Simulation summary

compound & symmetry & system & method & remark & result \\
\hline
CsH2As & Amm2 & - & PBEsol & - & direction-averaged optical dielectric constant 4.577; directionally averaged long-wavelength refractive index 2.139 \\
SrBiBO4 & C2/m & - & M05-2X & - & calculated band gap 7.37 eV \\
SnGe & F-43m & at 1.5 GPa & r2SCAN & - & V/N 28.0 Å3/atom \\
Ga3P2Sb & P3m1 & - & PBEsol+D3(BJ) & - & V/N 22.1 Å3/atom \\
TiZr2Pt & Ama2 & on the lattice of TiNb2Pt & r2SCAN+SOC & - & density of states within about 0.2 eV of the Fermi energy 0.960 states/eV per atom \\
Cu3Al5 & P-6m2 & - & PBEsol & - & basal-plane resistivity due to electron-phonon scattering at 300 K 7.855 μΩ cm; ρc (phonon-limited, 300 K) 10.55 μΩ cm; total EPC strength λ 0.302; electron mean free path at 300 K 15.28 nm \\
Sr2Ca2Ru4SiGe3 & I4mm & +0.8% biaxial strain in the (001) plane & r2SCAN & without LO-TO splitting & highest-frequency Γ mode without LO–TO splitting 361 cm^-1 \\
Y2H2SeS3 & Pm & +0.75% uniaxial strain along [010] & r2SCAN+D3(BJ) & - & cell parameter a 5.501 Å; lattice constant b 4.083 Å; cell length c 7.839 Å; mass density 3.348 g cm⁻³; mean nearest-neighbor separation 2.049 Å; shortest Se nearest-neighbour distance 2.751 Å \\
Ba2SrCaSe4 & Cmmm & - & PBEsol0+SOC & - & V/N 31.8 Å3/atom \\
BBr3 & P63/m & at 4 GPa & PET-OMAD-S+D3(BJ) (machine-learned potential) & without LO-TO splitting & highest-frequency Γ mode without LO–TO splitting 809 cm^-1 \\
WRu & P4/nmm & - & r2SCAN & - & enthalpy of formation 0.15 eV per atom \\
CdBe4S2Se3 & Imm2 & -1.5% uniaxial strain along [010] & PBEsol & - & lowest zone-center optical phonon frequency (negative if imaginary) 48.01 cm^-1; direction-averaged optical dielectric constant 6.286; directionally averaged long-wavelength refractive index 2.507 \\
In4GaAsSb4 & Imm2 & - & r2SCAN & - & cell parameter a 4.512 Å; lattice constant b 4.513 Å; cell length c 31.95 Å; mass density 5.568 g cm⁻³; mean nearest-neighbor separation 2.740 Å \\
KLiS & P-6m2 & - & PBEsol & - & G_VRH 18.93 GPa; E_Hill 46.62 GPa; elastic stiffness coefficient c11 68.07 GPa; elastic stiffness coefficient c12 21.75 GPa; elastic stiffness coefficient c13 9.26 GPa \\
TiAg & Pmma & - & MS-B86bl & - & calculated band gap 0.00 eV \\
Zn2GeSiSb3P & P1 & - & PBEsol & - & V/N 25.2 Å3/atom \\
ZnInGaTe4 & I-4 & - & LDA & - & V/N 30.0 Å3/atom \\
Ga4AlAs3Sb2 & R3m & +1.2% biaxial strain in the (10-10) plane & r2SCAN & - & strain energy 2.899 meV/atom; average in-plane stress (tensile positive) 1.531 GPa \\
IrRh3 & P4/mmm & - & PBEsol & - & enthalpy of formation -0.01 eV per atom \\
NaBeP & P4/nmm & - & HSE06 & without LO-TO splitting & highest-frequency Γ mode without LO–TO splitting 611 cm^-1 \\
Ti2WSi2 & P4/mbm & - & PBEsol & - & elastic stiffness coefficient c33 252.1 GPa; elastic stiffness coefficient c44 145.2 GPa; Voigt-Reuss-Hill Poisson ratio ν_VRH 0.231; polycrystalline longitudinal sound velocity 6.835 km s⁻¹; S-wave velocity of the polycrystalline material 4.040 km s⁻¹; θD from elastic constants 547.5 K \\
LaMgGa2Al & I-4m2 & - & PET-OMat-S (machine-learned potential) & - & elastic stiffness coefficient c44 46.40 GPa; Voigt-Reuss-Hill Poisson ratio ν_VRH 0.236; polycrystalline longitudinal sound velocity 4.744 km s⁻¹; S-wave velocity of the polycrystalline material 2.787 km s⁻¹; θD from elastic constants 330.0 K \\
LaAu2Zn2 & I4/mmm & - & r2SCAN & - & cell parameter a 4.181 Å; cell length c 11.94 Å; mass density 10.56 g cm⁻³; mean nearest-neighbor separation 2.752 Å; shortest La nearest-neighbour distance 3.272 Å; longest La bond length in the first coordination shell 3.272 Å \\
bismuth tantalate & I4_1/a & - & HISS & without LO-TO splitting & highest-frequency Γ mode without LO–TO splitting 844 cm^-1 \\